Calculated properties

[DFT-PBEsol] Au1 Ge1 P2 (I-42d): lowest zone-center optical phonon frequency (negative if imaginary) = 50.50 1/cm, e-ph resistivity at room temperature (I ∥ ab) = 50.79 μΩ cm, phonon-induced electrical resistivity in the c direction at room temperature = 46.59 μΩ cm, electron-phonon coupling constant λ = 0.721, mean free path of electrons at room temperature = 4.003 nm
[DFT-r2SCAN] Mg2Hg2S3Se (R3m), -3% biaxial strain in the (11-20) plane, other dimensions held: lowest zone-center optical phonon frequency (negative if imaginary) = 14.20 1/cm
[DFT-PBEsol] Ba3Sc3Ge2SbO14 (P321): lowest zone-center optical phonon frequency (negative if imaginary) = -73.88 1/cm, mean electronic dielectric constant ε_∞ = 3.671, orientationally averaged refractive index in the long-wavelength limit = 1.916, signed birefringence (n_ε − n_ω) = 0.026
[DFT-PBEsol] Ga1 Si5 (P-3m1): lowest zone-center optical phonon frequency (negative if imaginary) = -50.89 1/cm
[DFT-HSE06] Ge2 Ta1 (Fddd): lowest zone-center optical phonon frequency (negative if imaginary) = 105.7 1/cm
[DFT-HSE06] B2 Ir3 Sr1 (P6/mmm), on the lattice of BaIr3B2: lowest zone-center optical phonon frequency (negative if imaginary) = 91.05 1/cm
[HISS] TiAgAl (P63/mmc), on the lattice of TiPdAl: lowest zone-center optical phonon frequency (negative if imaginary) = 78.39 1/cm
[DFT-r2SCAN] Au1 Bi3 Pt1 (P21/m), on the lattice of NiAuBi3: lowest zone-center optical phonon frequency (negative if imaginary) = 30.69 1/cm
[DFT-r2SCAN] Cd1 Hg4 Mg2 Te7 (R3m): lowest zone-center optical phonon frequency (negative if imaginary) = 13.51 1/cm
[rVV10] CdSbBr (P21/m), on the lattice of CdSbI (remark: doubtful: differences from other cells or methods may come from unequal k-meshes, smearings or other settings): lowest zone-center optical phonon frequency (negative if imaginary) = 12.59 1/cm
[DFT-PBEsol] Si5 Sn1 (P3m1): lowest zone-center optical phonon frequency (negative if imaginary) = 64.17 1/cm
[DFT-r2SCAN] chalcopyrite CuTlTe2, -1.5% biaxial strain in the (001) plane, other dimensions held: lowest zone-center optical phonon frequency (negative if imaginary) = 35.69 1/cm